- 3R-WS₂: PBE+D3(BJ) CBM effective mass 0.53 m_0
- trigonal Ga₉In₃Te₂SeS₉ in #157: PBE+D3(BJ) CBM effective mass 0.16 m_0
- InGaSc2O6 in Cm: SCAN CBM effective mass 0.40 m_0
- monoclinic Ga₃AlInN₅ in #10: DFT (PBEsol) CBM effective mass 0.23 m_0
- SnPbZrTiO6 in Pmm2: DFT (PBEsol) (remark: doubtful) CBM effective mass 0.49 m_0
- tetragonal Al₂AgCuS₄ in #82: rSCAN CBM effective mass 0.23 m_0
- trigonal Cs₃As₂I₉ in #164: DFT (PBE) CBM effective mass 0.29 m_0
- orthorhombic ZnMgGeO₄ in #74: DFT (LDA) CBM effective mass 0.27 m_0
- orthorhombic SnTiCaSrO₆ in #47: BLYP CBM effective mass 0.37 m_0
- tetragonal Mo₂CaBaO₈ in #82: DFT (r2SCAN) (remark: doubtful) CBM effective mass 2.47 m_0
- orthorhombic ordered Sn₀.₀₆₂₅Ge₀.₀₆₂₅Si₀.₈₇₅ in #38: DFT (r2SCAN) CBM effective mass 0.28 m_0
- monoclinic Al₃Ga₂Sc₃N₈ in #6: WC CBM effective mass 0.30 m_0